formula	space group	functional	result
Sc5Pd2Al4	#55	r²SCAN	nearest neighbours (Sc–Pd) 2.68 Å; nearest neighbours (Pd–Al) 2.75 Å; nearest neighbours (Sc–Al) 2.96 Å
Cs3Nb2Cl9	#194	r²SCAN+rVV10	elastic constant (C11) 29.5 GPa; elastic constant (C12) 11.5 GPa; elastic constant (C13) 9.1 GPa; elastic constant (C33) 35.0 GPa; elastic constant (C44) 9.2 GPa
Ti5Ga2Te2	#64	r²SCAN	resistivity times mean free path along worst axis 82.9 ×10⁻¹⁶ Ω m²
BaLaTe2	#194	r²SCAN+rVV10	states at Fermi level with spin-orbit coupling 0.54 per eV per atom
Li8Sb2Se	#71	r²SCAN	electron density of states mass 0.47 m_e; effective density of conduction states at 300 K 8.1e+18 per cm³; distance to the next conduction band 1.73 eV; hole mass 0.49 m_e; hole density of states mass 1.6 m_e; effective density of valence states at 300 K 5.1e+19 per cm³
Sr4CoRuO8	#65	r²SCAN+U	electron density of states mass 24 m_e; effective density of conduction states at 300 K 3e+21 per cm³; distance to the next conduction band of its spin 0.00 eV; hole mass 2.5 m_e; hole density of states mass 3.0 m_e; effective density of valence states at 300 K 1.3e+20 per cm³
Ce4Mn4O11	#6	r²SCAN+U	formation energy -2.9 eV/atom
Ag2P7	#12	r²SCAN + SOC	valence spin splitting 0.00 meV; valence spin splitting coefficient α 0.00 eV Å; conduction spin splitting 0.00 meV; conduction spin splitting coefficient α 0.00 eV Å